Simulation summary

La4RhAg (F-43m) / r2SCAN (remark: elastically unstable) / elastic constant (C11): 45.8 GPa / elastic constant (C12): 49.0 GPa / elastic constant (C44): 11.2 GPa
SeO2 (P41212) / r2SCAN / electrons per atom (filled shells, Se 4p): 2.1 / band centre from the valence band top (filled shells, Se 4p): -4.99 eV / electrons per atom (filled shells, O 2p): 4.7 / band centre from the valence band top (filled shells, O 2p): -2.86 eV
Sc2CuSb4 (P-4m2) / r2SCAN / elastic constant (C11): 129 GPa / elastic constant (C12): 70.0 GPa / elastic constant (C13): 46.0 GPa / elastic constant (C33): 107 GPa / elastic constant (C44): 24.2 GPa / elastic constant (C66): 47.0 GPa
NbNi8RhAl2 (P4/mmm) / r2SCAN / permittivity at 633 nm (ε1): -9.1 / permittivity at 633 nm (ε2): 34
MgInTiCl6 (Cc) / r2SCAN+U+rVV10 / nearest neighbours (Ti–Cl): 2.43 Å / nearest neighbours (Mg–Cl): 2.48 Å / nearest neighbours (In–Cl): 3.09 Å
ZrBr2Cl2 (P2/c) / r2SCAN+rVV10 / hole mass (along [101]): 1.3 m_e / hole mass (along b): 4.1 m_e / hole mass (along [10−1]): 25 m_e
Y2SCl4 (C2/c) / r2SCAN / mean electron mass: 1.70 electron masses
Y12Cu5Al (Immm) / r2SCAN / width of hyperbolic range: 0.00 eV / mean interband ε2 from 800 to 2500 nm: 42
ZrPt2 (Pnma) / r2SCAN / states at Fermi level with spin-orbit coupling: 0.24 per eV per atom / cohesive energy with spin-orbit coupling: 6.36 eV/atom
K8Au2OSe (Cmmm) / r2SCAN / nearest neighbours (K–O): 2.55 Å / nearest neighbours (Au–Au): 2.90 Å / nearest neighbours (K–Se): 3.16 Å
TiTaFe2 (P4/mmm) / r2SCAN / energy of formation: -0.13 eV per atom
Cs2SrV3F12 (C2/m) / r2SCAN+U / hole mass (at 16° from the normal to the ab plane): 3.9 m_e / hole mass (along b): 12 m_e